Calculated properties

an adlayer of NO on Al-terminated Ni2Al3(10-11) (1.21 nm² cell) was studied in optB88-vdW//rev-vdW-DF2 (remark: not checked against measurements; at best metastable in rev-vdW-DF2; lies above a mixture of thinner and denser layers in rev-vdW-DF2), where its mean adsorption energy (per adsorbate, negative for favorable adsorption) at a surface density of 8.3 nm⁻² equals -3.80 eV.
cyclohexa-1,3-diene on the Rh(100) surface (1.82 nm² cell, chd: 1,3-cyclohexadiene) was studied in RPBE//rev-vdW-DF2 (remark: not checked against measurements; at best metastable in rev-vdW-DF2), where its mean adsorption energy (per adsorbate, negative for favorable adsorption) at a surface density of 1.1 nm⁻² equals -1.00 eV.